Simulation summary

Compound; Symmetry; measured; Theory; Result
O₃TeTl₂; C2/m; -; HSE06@PBE; calculated smallest direct gap 3.164 eV
β1-Ni₃Si; -; Young's modulus 139.3 GPa; CHGNet 0.3.0 (machine-learned potential); "shear modulus (Hill average) 45.66 GPa; Young's modulus (Hill average) 128.0 GPa; elastic constant C11 257.8 GPa; elastic constant C12 196.4 GPa; elastic constant C44 59.58 GPa; Poisson's ratio (Hill average) 0.402"